DFT results

- In3Se in Imm2, orthorhombic: r²SCAN+rVV10 volume-specific absorption cross-section σ_abs/V of a small sphere in H₂O (400–700 nm) 13 μm²/μm³, volume-specific absorption cross-section σ_abs/V of a small sphere in H₂O (700–1350 nm) 5.6 μm²/μm³
- La4Ag3 in I4/mmm: r²SCAN volume-specific absorption cross-section σ_abs/V of a small sphere in H₂O (400–700 nm) 22 μm²/μm³, volume-specific absorption cross-section σ_abs/V of a small sphere in H₂O (700–1350 nm) 5.2 μm²/μm³
- Ag4Au5Al in P4/mmm, tetragonal: r²SCAN volume-specific absorption cross-section σ_abs/V of a small sphere in H₂O (400–700 nm) 27 μm²/μm³, volume-specific absorption cross-section σ_abs/V of a small sphere in H₂O (700–1350 nm) 2.0 μm²/μm³
- CaSn5 in Immm, orthorhombic: r²SCAN volume-specific absorption cross-section σ_abs/V of a small sphere in H₂O (400–700 nm) 9.9 μm²/μm³, volume-specific absorption cross-section σ_abs/V of a small sphere in H₂O (700–1350 nm) 2.2 μm²/μm³
- Pd3SbAs in C2/m, monoclinic: r²SCAN volume-specific absorption cross-section σ_abs/V of a small sphere in H₂O (400–700 nm) 18 μm²/μm³, volume-specific absorption cross-section σ_abs/V of a small sphere in H₂O (700–1350 nm) 3.8 μm²/μm³
- Zr3Rh2PdZn3 in P-62m, hexagonal: r²SCAN volume-specific absorption cross-section σ_abs/V of a small sphere in H₂O (400–700 nm) 14 μm²/μm³, volume-specific absorption cross-section σ_abs/V of a small sphere in H₂O (700–1350 nm) 5.5 μm²/μm³
- Y3CuAl3Sn2 in P-62m, hexagonal: r²SCAN volume-specific absorption cross-section σ_abs/V of a small sphere in H₂O (400–700 nm) 13 μm²/μm³, volume-specific absorption cross-section σ_abs/V of a small sphere in H₂O (700–1350 nm) 3.8 μm²/μm³
- Mg2NiSn2 in C2/m: r²SCAN volume-specific absorption cross-section σ_abs/V of a small sphere in H₂O (400–700 nm) 11 μm²/μm³, volume-specific absorption cross-section σ_abs/V of a small sphere in H₂O (700–1350 nm) 5.2 μm²/μm³
- Mg2Cu3Ga4 in Fmmm, orthorhombic: r²SCAN volume-specific absorption cross-section σ_abs/V of a small sphere in H₂O (400–700 nm) 8.5 μm²/μm³, volume-specific absorption cross-section σ_abs/V of a small sphere in H₂O (700–1350 nm) 2.5 μm²/μm³
- PdAu2Zn3 in P4/mmm, tetragonal: r²SCAN volume-specific absorption cross-section σ_abs/V of a small sphere in H₂O (400–700 nm) 27 μm²/μm³, volume-specific absorption cross-section σ_abs/V of a small sphere in H₂O (700–1350 nm) 0.86 μm²/μm³
- TaPdZn2 in P4/mmm, tetragonal: r²SCAN volume-specific absorption cross-section σ_abs/V of a small sphere in H₂O (400–700 nm) 19 μm²/μm³, volume-specific absorption cross-section σ_abs/V of a small sphere in H₂O (700–1350 nm) 4.4 μm²/μm³
- Ba2Zn3Sb2O2 in I4/mmm, tetragonal: r²SCAN volume-specific absorption cross-section σ_abs/V of a small sphere in H₂O (400–700 nm) 3.9 μm²/μm³, volume-specific absorption cross-section σ_abs/V of a small sphere in H₂O (700–1350 nm) 0.76 μm²/μm³